The ligand transfer F* + AlCl(CH3)2 → Cl* + AlF(CH3)2, which hands Cl to a top Zn atom (originally bonded to 4 F and 1 O) on fluorinated (10-10)-oriented wurtzite ZnO, fluorine areal density 11.9×10¹⁴ cm⁻² (1.34 nm² surface cell) was studied in RPBE//r²SCAN+rVV10 (remark: r2SCAN+rVV10 missed its lab check on barriers; a higher saddle may lie on the way; a lower path may exist; the surface is metastable, as it has a lower form), where its activation barrier relative to the adsorbed state equals 0.38 eV, its transition-state energy vs. reactants at infinite separation equals -0.20 eV, its reverse barrier from the adsorbed products equals 0.75 eV and its overall barrier including desorption (largest rise from any state to a later one) equals 0.38 eV.

Within r²SCAN+rVV10, the ligand transfer Cl* + H(Me2amd) → Me2amd* + HCl (Me2amd = N,N'-dimethylacetamidinate), which hands Me2amd to a top Zn atom (originally bonded to 4 Cl) on (100) surface of δ-ZnCl2 (1.82 nm² surface cell) (remark: not checked against measurements; other bonds change too; the product has a lower form) is found to have a ΔE (separated reactants → separated products) of 1.66 eV.